DFT (r2SCAN) run on Sc7GaS5 [Cmcm] finished: formation energy from the elements = -1.76 eV atom⁻¹
DFT (r2SCAN) run on Rb2Cm3O6 [C2/m] finished: formation energy from the elements = -2.77 eV atom⁻¹
r²SCAN+U run on RbNiPuBr6 [P-31c] finished: formation energy from the elements = -1.53 eV atom⁻¹
DFT (r2SCAN) run on Hf3O [P6322] finished: formation energy from the elements = -1.45 eV atom⁻¹
r²SCAN+rVV10 run on Eu(NH3)2Cl2 [C2/m] finished: formation energy from the elements = -1.04 eV atom⁻¹
DFT (r2SCAN) run on Pd2Cu9Au [P4/mmm] finished: formation energy from the elements = -0.09 eV atom⁻¹
DFT (r2SCAN) run on NaInHfF6 [P-31c] finished: formation energy from the elements = -3.32 eV atom⁻¹
DFT (r2SCAN) run on Cs2TlAl3F12 [R-3m] finished: formation energy from the elements = -3.52 eV atom⁻¹
r²SCAN+rVV10 run on C16H18BrNO4 [P21] finished: formation energy from the elements = -0.16 eV atom⁻¹
DFT (r2SCAN) run on RhGe13Si17P [Pm] finished: formation energy from the elements = -0.01 eV atom⁻¹
DFT (r2SCAN) run on Ti3Co2Ir [P4/mmm] finished: formation energy from the elements = -0.60 eV atom⁻¹
DFT (r2SCAN) run on YCo2P2 [I4/mmm] finished: formation energy from the elements = -1.03 eV atom⁻¹
DFT (r2SCAN) run on LiTaOsSn [F-43m] finished: formation energy from the elements = -0.34 eV atom⁻¹
DFT (r2SCAN) run on Hf5Ga6 [Cmmm] finished: formation energy from the elements = -0.54 eV atom⁻¹
DFT (r2SCAN) run on Ce8TiS17 [C2/m] finished: formation energy from the elements = -2.06 eV atom⁻¹
DFT (r2SCAN) run on RhPTe [Pbca] finished: formation energy from the elements = -0.61 eV atom⁻¹
DFT (r2SCAN) run on NaBa2TcN4 [Pmmn] finished: formation energy from the elements = -0.78 eV atom⁻¹
DFT (r2SCAN) run on La3Pd5 [Cmcm] finished: formation energy from the elements = -0.84 eV atom⁻¹
DFT (r2SCAN) run on Sr5LaIn6 [Cmmm] finished: formation energy from the elements = -0.55 eV atom⁻¹
r²SCAN+rVV10 run on CsBaVSe4 [P21/m] finished: formation energy from the elements = -1.50 eV atom⁻¹
r²SCAN+rVV10 run on CaYSe2 [R-3m] finished: formation energy from the elements = -2.17 eV atom⁻¹
r²SCAN+rVV10 run on C16H13NO [P-1] finished: formation energy from the elements = -0.07 eV atom⁻¹
r²SCAN+rVV10 run on SbTeAt [C2/m] finished: formation energy from the elements = -0.20 eV atom⁻¹
DFT (r2SCAN) run on NaSr2YF8 [I-4m2] finished: formation energy from the elements = -4.10 eV atom⁻¹